rev-vdW-DF2 predicts that the elementary step Hf(NH2)F2* → Hf(NH2)F* + F* at the Hf/N-terminated (100) surface of HfN has a hafnium-fluorine distance in the activated complex (bond being broken) of 3.52 Å, a TS imaginary mode frequency with a frozen slab (absolute value) of 79 1/cm, a q_Bader(ads) at the TS of -1.01 e and a zero-point energy correction to the forward activation energy of -0.02 eV.